First-principles data

Formula & System & Theory & Remark & Result \\
\hline
missing O atom near the interface of amorphous Al2O3 with amorphous InGaZn4O7 & 2.1 Å into the amorphous Al2O3 from interface 2, at a site bonded to 3 Al & HSE06 hybrid DFT & one site in one model; a metastable level; not converged with the cell's size; this method missed its lab check & E(+1/0) − EV, with EV of amorphous InGaZn4O7 2.15 eV; trap level (+1/0) below EC of a-InGaZn4O7 0.32 eV; E(+1/0) − EV, with EV of amorphous Al2O3 2.13 eV; trap level (+1/0) below EC of a-Al2O3 3.31 eV \\
missing O atom near the interface of amorphous HfO2 with amorphous InGaZn4O7 & 5.4 Å into the amorphous HfO2 from interface 1, at a site bonded to 3 Hf & HSE06 hybrid DFT & one site in one model; one charge is only metastable; the defect moves or rebonds away from this site; not converged with the cell's size; a lower structure may be missing; this method missed its lab check & E(+2/+1) − EV, with EV of amorphous InGaZn4O7 5.64 eV; trap level (+2/+1) below EC of a-InGaZn4O7 -3.17 eV; E(+2/+1) − EV, with EV of amorphous HfO2 5.51 eV; trap level (+2/+1) below EC of a-HfO2 0.05 eV; E(+2/0) − EV, with EV of amorphous InGaZn4O7 4.58 eV; trap level (+2/0) below EC of a-InGaZn4O7 -2.11 eV \\